Q: What does PBEsol give for TiCrN2 [P4/mmm] (remark: doubtful: the cell and its end members may not have kept one structure)?
A: The energy of mixing from TiN and CrN in the Fm-3m structure is -33.47 meV/atom.

Q: What does PBEsol give for Ti3CrN4 [Pm-3m] (remark: doubtful: the cell and its end members may not have kept one structure)?
A: The energy of mixing from TiN and CrN in the Fm-3m structure is -21.47 meV/atom.